DFT results

Calculations on InGa7P2As6 [P1] with r2SCAN yield a unit-cell parameter a of 3.993 angstrom, a lattice constant b of 6.920 angstrom and a cell length c of 13.78 angstrom. With PBEsol, we obtain for TlHClBr [Cm] a unit-cell parameter a of 8.672 angstrom, a lattice constant b of 5.014 angstrom, a cell length c of 6.996 angstrom, a ρ of 3.849 g/cm³, a mean NN distance of 1.987 angstrom and a conventional unit-cell parameter β of 114.5 degrees. With HSE06+D3, we obtain for Sb6Se2Te7 [Cm] a unit-cell parameter a of 20.46 angstrom, a lattice constant b of 4.199 angstrom, a cell length c of 14.05 angstrom, a ρ of 6.345 g/cm³, a mean NN distance of 2.950 angstrom and a conventional unit-cell parameter β of 129.4 degrees. Calculations on Tl incorporated on the Rb sublattice (Tl_Rb) in RbCu2I3 [Pnma] (1/8 substitution) with r2SCAN yield a unit-cell parameter a of 14.19 angstrom, a lattice constant b of 5.214 angstrom, a cell length c of 11.13 angstrom, a ⟨dNN⟩ (dopant site, 10-fold coordination) of 3.862 angstrom and a relative change in volume per atom of -0.753 %. With r2SCAN, we obtain for Hf2GaC [P6_3/mmc] a unit-cell parameter a of 3.280 angstrom and a cell length c of 13.91 angstrom. Calculations on Hf incorporated on the Al sublattice (Hf_Al) in monoclinic AlNbO4 [C2/m] (1/6 substitution) with r2SCAN yield a unit-cell parameter a of 12.25 angstrom, a lattice constant b of 3.802 angstrom, a cell length c of 6.576 angstrom, a ⟨dNN⟩ (dopant site, 6-fold coordination) of 2.063 angstrom and a relative change in volume per atom of 3.450 %. With r2SCAN, we obtain for Zn substituting for Ir (4-fold site) in Mg2Ir5CuB2 [P4/mbm] (1 in 20) a unit-cell parameter a of 9.337 angstrom, a cell length c of 2.924 angstrom, a ⟨dNN⟩ (dopant site, 4-fold coordination) of 2.337 angstrom and a relative change in volume per atom of 0.201 %. With r2SCAN, we obtain for Cd2InSbO6 [R3] a unit-cell parameter a of 5.561 angstrom and a cell length c of 14.11 angstrom. Calculations on MnRh3Ga2 [P-3m1] with PBEsol yield a unit-cell parameter a of 4.226 angstrom, a cell length c of 5.188 angstrom, a ρ of 10.41 g/cm³, a mean NN distance of 2.565 angstrom and a minimum distance between any two atoms of 2.550 angstrom. With r2SCAN, we obtain for ZrRuCo4 [F-43m] a unit-cell parameter a of 6.770 angstrom, a ρ of 9.164 g/cm³, a mean NN distance of 2.525 angstrom and an avg. distance from Zr to its 16 NNs of 2.837 angstrom. Calculations on Sc2Ni3Ge2 [Cm] with r2SCAN yield a unit-cell parameter a of 7.225 angstrom, a lattice constant b of 4.148 angstrom, a cell length c of 7.313 angstrom, a ρ of 6.606 g/cm³, a mean NN distance of 2.503 angstrom and an avg. distance from Ge to its 7 NNs of 2.605 angstrom. With r2SCAN, we obtain for Ir3RhSi4 [Pm] a unit-cell parameter a of 5.547 angstrom, a lattice constant b of 3.207 angstrom and a cell length c of 6.297 angstrom. With r2SCAN, we obtain for S incorporated on the O sublattice (S_O) (next to 4 Ca) in Ca2Ru2O7 [I4_1/amd] (1/28 substitution) a unit-cell parameter a of 7.244 angstrom, a cell length c of 10.31 angstrom, a ⟨dNN⟩ (dopant site, 4-fold coordination) of 2.501 angstrom and a relative change in volume per atom of 3.127 %. Calculations on D022 TaAl3 with r2SCAN yield a unit-cell parameter a of 3.834 angstrom, a cell length c of 8.500 angstrom, a ρ of 6.960 g/cm³, a mean NN distance of 2.711 angstrom and an avg. distance from Ta to its 12 NNs of 2.812 angstrom. In the lab, it shows a = 3.84, c = 8.56 Å (DO22) and a density of 7.02 g/cm³ (given as specific gravity). Calculations on SnSi4 [Imm2] with r2SCAN yield a unit-cell parameter a of 3.992 angstrom, a lattice constant b of 19.97 angstrom, a cell length c of 5.679 angstrom, a ρ of 3.390 g/cm³, a mean NN distance of 2.402 angstrom and an avg. distance from Sn to its 4 NNs of 2.570 angstrom. Calculations on CuBSe2 [Pna2_1] with r2SCAN yield a unit-cell parameter a of 6.135 angstrom, a lattice constant b of 7.387 angstrom and a cell length c of 5.987 angstrom. With r2SCAN, we obtain for Hf incorporated on the Sn sublattice (Hf_Sn) in pyrochlore La2Sn2O7 (1/8 substitution) a unit-cell parameter a of 10.73 angstrom, a ⟨dNN⟩ (dopant site, 6-fold coordination) of 2.091 angstrom and a relative change in volume per atom of 0.183 %. Calculations on Al incorporated on the In sublattice (Al_In) in Ba2AuInO4 [P4/mmm] (1/4 substitution) with r2SCAN yield a unit-cell parameter a of 4.090 angstrom, a cell length c of 8.464 angstrom, a ⟨dNN⟩ (dopant site, 6-fold coordination) of 1.982 angstrom and a relative change in volume per atom of -4.075 %. Calculations on Mo incorporated on the Mn sublattice (Mo_Mn) (site 1 of 2) in WMn2 [P6_3/mmc] (1/24 substitution) with r2SCAN yield a unit-cell parameter a of 4.704 angstrom, a cell length c of 7.707 angstrom, a ⟨dNN⟩ (dopant site, 6-fold coordination) of 2.454 angstrom and a relative change in volume per atom of 1.449 %. Calculations on Nb incorporated on the Ta sublattice (Nb_Ta) (site 1 of 2) in Ta4InC2P [P-6m2] (1/16 substitution) with r2SCAN yield a unit-cell parameter a of 3.236 angstrom, a cell length c of 12.89 angstrom, a ⟨dNN⟩ (dopant site, 3-fold coordination) of 2.256 angstrom and a relative change in volume per atom of 0.071 %. With r2SCAN, we obtain for La3PdZn [C2/m] a unit-cell parameter a of 9.272 angstrom, a lattice constant b of 6.878 angstrom, a cell length c of 9.674 angstrom, a ρ of 7.122 g/cm³, a mean NN distance of 2.935 angstrom and a conventional unit-cell parameter β of 117.2 degrees. Calculations on Cl substituting for S in LiHg2TlS4 [I-42m] (1 in 16) with r2SCAN yield a unit-cell parameter a of 5.868 angstrom, a cell length c of 11.74 angstrom, a ⟨dNN⟩ (dopant site, 4-fold coordination) of 2.767 angstrom and a relative change in volume per atom of 1.526 %. With HSE06, we obtain for Te incorporated on the I sublattice (Te_I) (3-fold site) in Cs2Li3I5 [C2/m] (doped with 10% tellurium) a unit-cell parameter a of 16.81 angstrom, a lattice constant b of 4.894 angstrom, a cell length c of 10.77 angstrom, a ⟨dNN⟩ (dopant site, 3-fold coordination) of 2.873 angstrom and a relative change in volume per atom of 1.849 %. Calculations on CeTi2O6 [P-31m] with HSE06 yield a unit-cell parameter a of 5.069 angstrom, a cell length c of 4.832 angstrom, a ρ of 5.126 g/cm³, a mean NN distance of 1.982 angstrom and a minimum distance between any two atoms of 1.946 angstrom. Calculations on Ta incorporated on the vanadium sublattice (Ta_V) in FrVN2 [Fd-3m] (1/8 substitution) with HSE06 yield a unit-cell parameter a of 8.392 angstrom, a ⟨dNN⟩ (dopant site, 4-fold coordination) of 1.925 angstrom and a relative change in volume per atom of 2.531 %. Calculations on Ca2AlGeP [P2_1/m] with r2SCAN yield a unit-cell parameter a of 6.619 angstrom, a lattice constant b of 4.223 angstrom and a cell length c of 8.526 angstrom. With r2SCAN, we obtain for Pt2Al [Pnma] a unit-cell parameter a of 5.416 angstrom, a lattice constant b of 4.077 angstrom and a cell length c of 7.930 angstrom. Calculations on Sn incorporated on the Bi sublattice (Sn_Bi) in GdBi2O4Cl [P4/mmm] (biaxial ε∥ = -3% on (001), 25% Sn) with PBEsol yield a unit-cell parameter a of 3.751 angstrom, a cell length c of 8.956 angstrom, a ⟨dNN⟩ (dopant site, 4-fold coordination) of 2.106 angstrom and a relative change in volume per atom of -1.410 %. With PBEsol, we obtain for Sc incorporated on the Zr sublattice (Sc_Zr) (6-fold site) in Zr10FeSb5 [C2] (1/20 substitution) a unit-cell parameter a of 12.33 angstrom, a lattice constant b of 11.05 angstrom, a cell length c of 5.455 angstrom, a ⟨dNN⟩ (dopant site, 6-fold coordination) of 2.840 angstrom and a relative change in volume per atom of -0.114 %. Calculations on Cd incorporated on the Ti sublattice (Cd_Ti) in karrooite (MgTi2O5) [Cmcm] (1/12 substitution) with HSE06 yield a unit-cell parameter a of 3.741 angstrom, a lattice constant b of 9.767 angstrom, a cell length c of 10.08 angstrom, a ⟨dNN⟩ (dopant site, 6-fold coordination) of 2.180 angstrom and a relative change in volume per atom of 2.145 %. With r2SCAN, we obtain for Cu2InGaS4 [I-42m] a unit-cell parameter a of 5.425 angstrom and a cell length c of 10.78 angstrom. With r2SCAN, we obtain for corundum-type In2O3 [R-3c] a unit-cell parameter a of 5.508 angstrom and a cell length c of 14.56 angstrom. As measured, In2O3 (R-3c) has a = 5.49, c = 14.52 Å (corundum type).